Within r2SCAN, La substituting for Y (site 2 of 2) in CaY2ZrO6 (R3) (1 in 8) is found to have a cell length a of 5.729 Å, a cell parameter along the c axis of 15.00 Å, an average bond length at the dopant site (6 nearest neighbors) of 2.427 Å and a change in average atomic volume of 1.078 %.